First-principles data

Q: What does PBEsol give for Mo2CoNi2Si4 (Imm2, No. 44)?
A: The formation energy is -0.21 eV/atom.

Task: estimate the PBEsol result for Sb substituting for S (site 1 of 2) in a sheet of TiS2I2 (1 in 12) (remark: doubtful).
Answer: electron affinity 4.93 eV

Q: What does HSE06+D3(BJ) give for a Sb dopant on a Se site (site 3 of 5) in ordered HfPtSe2.5Te1.5 (Pm, No. 6) (1 in 10)?
A: The density of states within about 0.4 eV of the Fermi level is 0.168 states/eV per atom.

Q: What does PET-MAD-S 1.6 (machine-learned potential) give for Mg6InBi5(010) (P-1, No. 2) (13.1 Å film)?
A: The surface energy is 0.39 J/m2.

Q: What does DD-r2SCANH give for a neutral Hg self-interstitial in Na2HgBr4 (Cmmm, No. 65) (28-atom cell)?
A: The calculated gap between filled and empty levels is 2.209 eV.

Task: estimate the r2SCAN result for the (100) surface of HfVGa (P4/nmm) (7.4 Å film).
Answer: density of states within about 0.2 eV of the Fermi level 1.042 states/eV per atom

Experiment gives MnO2 (β, P42/mnm) an electron affinity of 5.29 eV (pyrolytic, high vacuum after heat treatment).
Task: estimate the PBEsol result for the (110) surface of MnO2 (I4/m) (13.7 Å film) (remark: not the ground state).
Answer: electron affinity 6.71 eV

Q: What does MACE-MPA-0 (machine-learned potential) give for Fe2Ni5 (C2/m, No. 12)?
A: The bulk modulus is 187 GPa.

Task: estimate the PET-OMat-S (machine-learned potential) result for Y3Ag2Al (P-3m1).
Answer: lowest optical phonon at the zone centre (negative if imaginary) 55.75 cm⁻¹

Task: estimate the PBEsol result for NiWO4(010) (P2_1/c, No. 14) (7.0 Å film).
Answer: ionization energy 6.54 eV

Task: estimate the PBEsol result for a Pt dopant on an Ir site (site 2 of 2) in TiCrIr6 (P4/mmm, No. 123) (1 in 24).
Answer: density of states within about 0.4 eV of the Fermi level 0.725 states/eV per atom, spin polarisation near the Fermi level 25.25 %, net spin moment of the cell 2.596 μB and largest spin moment on one atom 1.049 μB

Q: What does MACE-MPA-0 (machine-learned potential) give for AlB2NSb2 (Cm)?
A: The volume is 16.4 Å³/atom.

Q: What does r2SCAN+rVV10 give for Mg substituting for Li (site 2 of 2) in Li2CaPbCl6 (R3) (1 in 8)?
A: The net spin moment of the cell is 1 μB and the largest spin moment on one atom is 0.345 μB.

Q: What does PBEsol give for Sc substituting for Nb in fergusonite YNbO4 (C2/c) (1 in 4)?
A: The substitution energy is 3.56 eV.

Q: What does mBEEF give for Hf3ZrN (Pm-3m, No. 221)?
A: The density of states within about 0.4 eV of the Fermi level is 0.819 states/eV per atom.

Q: What does r2SCAN give for a (001)-cut slab of BaIrAs2 (about 11 Å thick (on the ordered crystal's own axes), with Co for the outermost Ir)?
A: The work function is 3.23 eV.

Task: estimate the PBEsol result for Ca3SnSe4 (P4/mmm).
Answer: calculated smallest direct gap 0.266 eV

Q: What does r2SCAN give for CoPtNiAl (R3m, No. 160)?
A: The net magnetic moment is 0.57 μB/atom.

Q: What does PBEsol give for CaLa2RhS6 (R-3, No. 148)?
A: The volume is 21.9 Å³/atom.

Task: estimate the HSE06 result for a Sn dopant on a P site in Cu3PSe4 (Pmn2_1, No. 31) (1 in 4) (remark: doubtful: it includes the strain energy of another functional's geometry).
Answer: substitution energy -0.29 eV

Q: What does r2SCAN give for Sc substituting for Sn in Au5Sn (R32) (1 in 4) (remark: doubtful)?
A: The substitution energy is -2.48 eV.

Q: What does PBEsol give for the (11-20) surface of Ti4C2AsP (P-6m2) (4.7 Å film)?
A: The surface energy is 2.48 J/m2.

Q: What does r2SCAN give for a Pb dopant on a Ti site (14-fold site) in Ti2Ni (Fd-3m, No. 227) (1 in 16)?
A: The density of states within about 0.4 eV of the Fermi level is 1.168 states/eV per atom.

Q: What does r2SCAN give for ordered Hf0.5Ti0.5N(001) (I4_1/amd, No. 141) (4.4 Å film)?
A: The surface energy is 1.60 J/m2.